BiPbP12 (P-1) by SevenNet-l3i5 (machine-learned potential) (remark: doubtful: it relaxed to a cell whose proportions differ from the given one's by over 8%) -> volume 19 Å3/atom
CN2NbZr2 (P3m1, #156) by PET-OMat-S (machine-learned potential) -> volume 12 Å3/atom
ordered In0.5Ga0.5Te (I4/mcm, #140), optimized at 4 GPa from an initial I4/mcm cell by PBEsol (remark: doubtful: it includes the strain energy of another functional's geometry) -> relative enthalpy ΔH vs. the I222 polymorph -42.03 meV per atom
CuGaN2Rb (P-4m2, #115), uniaxial strain ε = +2% along [001] by PBE -> N(E) within ~0.2 eV of EF 0.799 states/eV per atom, E_strained − E_unstrained 1.998 meV per atom, tension-positive uniaxial stress 1.279 GPa
Ruddlesden-Popper barium orthoplumbate by PBE -> unit-cell parameter a 4.377 Å, unit-cell edge length c 13.38 Å, D_calc 7.070 g cm⁻³, mean nearest-neighbour (NN) spacing 2.297 Å [experiment: a = 4.305, c = 13.273 Å (K2MgF4 type), density = 7.34 g/cm³ (tetragonal)]
Mn3Sn2V3 (Pm, #6), uniaxial strain ε = +2% along [010] by MACE-MPA-0 (machine-learned potential) -> volume 15 Å3/atom
ordered W0.5Mo0.5 (Cmme, #67) by EAM (force field) -> minimum optical phonon frequency ω_min at the Γ point (imaginary modes negative) 101.6 cm-1
ordered Mg0.5Cd0.25Zn0.25O (P4/mmm, #123) by PBEsol -> volume 11 Å3/atom
CdZnH2F2 (Cmmm) by PBE (remark: doubtful: it includes the strain energy of another functional's geometry) -> formation energy from the elements -0.9 eV atom⁻¹
NaLiTa2Se6 (Cmmm) by r2SCAN -> volume 23 Å3/atom
MoO3 (molybdenum(VI) oxide), atomically thin sheet, biaxial in-plane strain ε = +2.25% by GLLB-SC -> conduction-band effective mass 0.91 m_0
LiNiO2 (P4/mmm), +0.75% biaxial strain in the (110) plane by PBE -> net spin moment 0.0 μ_B/atom